DFT results

Ba2Pd6GaSb (R-3m); DFT-r2SCAN; total DOS at the Fermi energy calculated with SOC 0.18 per eV per atom
HfCoZn (Cmcm); DFT-r2SCAN; total DOS at the Fermi energy calculated with SOC 0.46 per eV per atom; cohesive energy with SOC 4.35 eV atom⁻¹
Hf5NbRu4 (P4/mmm); DFT-r2SCAN; total DOS at the Fermi energy calculated with SOC 0.40 per eV per atom; cohesive energy with SOC 6.77 eV atom⁻¹
CrV₂Te₂Se₄ (Pc); r2SCAN+rVV10; total DOS at the Fermi energy calculated with SOC 0.24 per eV per atom
Y₃IrSn₃ (C2/m); DFT-r2SCAN; total DOS at the Fermi energy calculated with SOC 0.62 per eV per atom
Pd2Pt7GaSb2 (Cmmm); DFT-r2SCAN; total DOS at the Fermi energy calculated with SOC 0.68 per eV per atom
Y₄IrTe₂S (P2/m); r2SCAN+rVV10; total DOS at the Fermi energy calculated with SOC 0.50 per eV per atom
CoNi₂Pt₄Cu (P4mm); DFT-r2SCAN; total DOS at the Fermi energy calculated with SOC 0.85 per eV per atom; cohesive energy with SOC 4.91 eV atom⁻¹
W₂Rh₃B₅ (Imm2); DFT-r2SCAN; total DOS at the Fermi energy calculated with SOC 0.36 per eV per atom; cohesive energy with SOC 6.53 eV atom⁻¹
HfTiFe₂ (Fm3̄m); DFT-r2SCAN; total DOS at the Fermi energy calculated with SOC 0.16 per eV per atom; cohesive energy with SOC 5.12 eV atom⁻¹
La₁₀NiSb₅ (Pmc2₁); r2SCAN+rVV10; total DOS at the Fermi energy calculated with SOC 0.89 per eV per atom
Ac₃NiGa₂O₉ (P3̄m1); r2SCAN+U; total DOS at the Fermi energy calculated with SOC 0.08 per eV per atom
Sr₂Pd₆Bi (C2/m); DFT-r2SCAN; total DOS at the Fermi energy calculated with SOC 0.46 per eV per atom
Na₃NpV₂Se₆ (C2/m); DFT-r2SCAN; total DOS at the Fermi energy calculated with SOC 0.66 per eV per atom
TlSn₂Br₆ (C2/m); r2SCAN+rVV10; total DOS at the Fermi energy calculated with SOC 0.13 per eV per atom
Li3Pa3ZrSe8 (R-3m); DFT-r2SCAN; total DOS at the Fermi energy calculated with SOC 0.80 per eV per atom
Ni₂RhPt (I4̄m2); DFT-r2SCAN; total DOS at the Fermi energy calculated with SOC 0.92 per eV per atom; cohesive energy with SOC 4.94 eV atom⁻¹
ScHfPdCu (F-43m); DFT-r2SCAN; total DOS at the Fermi energy calculated with SOC 0.67 per eV per atom
Zr₃Co₂Sn₃ (Cmcm); DFT-r2SCAN; total DOS at the Fermi energy calculated with SOC 0.76 per eV per atom
Sr2SnGe2 (Cmmm); DFT-r2SCAN; total DOS at the Fermi energy calculated with SOC 0.29 per eV per atom
Ca2Ni3IrAs4 (P-4m2); DFT-r2SCAN; total DOS at the Fermi energy calculated with SOC 0.51 per eV per atom
La₃Pt₂Zn₂Si₄ (Immm); DFT-r2SCAN; total DOS at the Fermi energy calculated with SOC 0.37 per eV per atom; cohesive energy with SOC 4.90 eV atom⁻¹
YAgUS₄ (Imma); r2SCAN+rVV10; total DOS at the Fermi energy calculated with SOC 0.11 per eV per atom
Rb₂CoI₅ (I4mm); r2SCAN+U+rVV10; total DOS at the Fermi energy calculated with SOC 0.13 per eV per atom
Hf₂CuZn₃ (Pmm2); DFT-r2SCAN; total DOS at the Fermi energy calculated with SOC 0.68 per eV per atom; cohesive energy with SOC 3.62 eV atom⁻¹
Rb2Zn5Sb4 (Cmcm); r2SCAN+rVV10; total DOS at the Fermi energy calculated with SOC 0.02 per eV per atom
Pt2NiAl (Cmmm); DFT-r2SCAN; total DOS at the Fermi energy calculated with SOC 0.54 per eV per atom; cohesive energy with SOC 5.26 eV atom⁻¹
InTa₄S₈ (P6₃/mmc); DFT-r2SCAN; total DOS at the Fermi energy calculated with SOC 0.39 per eV per atom
LaRh₂SnAs (P4/nmm); DFT-r2SCAN; total DOS at the Fermi energy calculated with SOC 0.41 per eV per atom
thallium nickelate (Pnma); r2SCAN+U; total DOS at the Fermi energy calculated with SOC 0.14 per eV per atom
NdAuSn (P6₃/mmc); DFT-r2SCAN; total DOS at the Fermi energy calculated with SOC 0.34 per eV per atom
La₂₀Cr₈C₁₂Te₇ (Fm3̄m); DFT-r2SCAN; total DOS at the Fermi energy calculated with SOC 0.39 per eV per atom